Simulation summary

Q: What does DFT-r2SCAN give for LaPdSn intermetallic (No. 62)?
A: The Im ε_inter at ħω = 0.5 eV is 35, the Im ε_inter at ħω = 0.75 eV is 21, the Im ε_inter at ħω = 1 eV is 20, the Im ε_inter at ħω = 1.25 eV is 22, the Im ε_inter at ħω = 1.5 eV is 17 and the Im ε_inter at ħω = 2 eV is 14.

Q: What does r2SCAN+rVV10 give for CeS2Cl2 (C2/m)?
A: The E_above_hull is 82 meV/atom, the cohesive energy (E_coh) is 4.43 eV atom⁻¹ and the mass density is 3.40 g cm⁻³.

Task: estimate the DFT-r2SCAN result for Mg2NiRhGe2 (magnesium nickel rhodium germanide) (No. 72).
Answer: mean Bader charge on magnesium atoms 1.59 e, mean Bader charge on nickel atoms -0.40 e, mean Bader charge on rhodium atoms -0.98 e and mean Bader charge on germanium atoms -0.90 e

Q: What does DFT-HSE06 give for K2MoF5 (potassium molybdenum fluoride) (No. 15)?
A: The magnitude of the largest Mo magnetic moment within atomic spheres is 1.73 μB.

Q: What does DFT-r2SCAN give for Sc6Ru5Rh (Immm)?
A: The Drude plasma frequency is 6.25 eV, the root-mean-square Fermi velocity is 6.49 ×10⁵ m/s, the figure of merit ρ_0λ is 8.85 ×10⁻¹⁶ Ω m², the lowest Drude plasma frequency is 5.82 eV, the maximum plasma frequency is 6.92 eV and the ρ_0λ along the best axis is 7.41 ×10⁻¹⁶ Ω m².

Task: estimate the DFT-HSE06 result for Li6CuF12 (lithium copper fluoride) (No. 148).
Answer: calculated E_g 0.1 eV

Task: estimate the DFT-r2SCAN result for CsLi6TaO6 (R-3m).
Answer: formation energy -2.3 eV atom⁻¹

Task: estimate the r2SCAN shifted to the HSE06 gap result for Na3Ag3CuCl8 (sodium silver copper chloride) (No. 12).
Answer: RI (long-wavelength limit) 1.79, electronic part of the relative permittivity (ε_el) 3.22, index of refraction at 589 nm 1.95, zero-frequency electronic birefringence Δn(0) 0.120, 589 nm birefringence 0.249 and photon energy at which the direct absorption coefficient reaches 1 μm⁻¹ 2.08 eV